Computed values

* interstitial H at the coincidence interface of B20 CoSi(001) with Ta-terminated WC-type TaN(0001), one solute atom per 1.54 nm², matched at 8:21 surface cells, rotated by 0°, TaN strained by -0.5% and -1.5%: RPBE (remark: the same calculation in r2SCAN missed its lab check; an idealized interface, with no sites tried inside the TaN; the interface was relaxed in a higher electronic state; the host has moments that may be an artifact; the conductor would break within itself first) Rice-Wang ΔW_sep per solute, solute retained on the cleaved CoSi surface (< 0 embrittling) -0.22 eV
* initially bare Ru(0001), after adsorbing 11.9 Cl per nm², reaction Cl(g) → Cl(surface), 0.76 nm² cell: r²SCAN+rVV10 (remark: this method missed its lab check) mean ΔE_rxn from zero up to this coverage -3.36 eV